We ran r2SCAN+rVV10 on polar orthorhombic (Pca21) HfO2 with Ce on 12.5% of the cation sites ((001) film at -2% biaxial strain, one quasi-random Hf28Ce4O64 cell, single domain, axis 1 the long one and 3 along the polarization as counted from fluorite) and found that its clamped-ion term e33^(0) is 0.66 C m⁻², its e33 − e33^(0), with e33^(0) the clamped-ion term is -1.59 C m⁻² and its clamped-ion elastic constant C33 is 458 GPa.